Calculated properties

| compound | space group | system | method | remark | isotropic ¹¹⁹Sn hyperfine coupling a [MHz] | axial ¹¹⁹Sn hyperfine coupling b (A∥ = a + 2b) [MHz] |
|---|---|---|---|---|---|---|
| rutile stannic oxide | P42/mnm | Nb-for-Sn substitution complexed with a Zn-for-Sn substitution, charge 0, spin 1/2, about Cs symmetry, nucleus: Sn with 6 O at 2.05 to 2.07 Å, 4.8 Å from the atom with the most spin, mean of 2 alike | PBEsol on HSE06 geometries | the isotropic part lacks core polarization | 23.3 | -0.24 |